DFT results

Crystal; System; Method; Remark; Result
O occupying an interstitial site at an asymmetric Σ = 75 grain boundary (52.2°, boundary planes (3 -4 0) and (2 -11 10)) in CsCl-type RuAl; 127 sites prescreened with a machine-learned potential, this one at rank 2 from the most stable, 0.75 solute atoms per square nanometre; DFT-r2SCAN; it moved off that site as it relaxed; "shortest oxygen-aluminum distance 1.78 Å; QTAIM (Bader) atomic charge of the O solute -1.50 e; oxygen solute atomic volume from Voronoi tessellation 11.8 Å3"
θ-CuAl2 asymmetric 31° (-5 -3 4)/(-3 2 1) GB with interstitial O; 88 sites prescreened with a machine-learned potential, this one at rank 29 from the most stable, 0.91 solute atoms per square nanometre; DFT-r2SCAN; -; "shortest oxygen-aluminum distance 1.84 Å; oxygen solute atomic volume from Voronoi tessellation 10.9 Å3"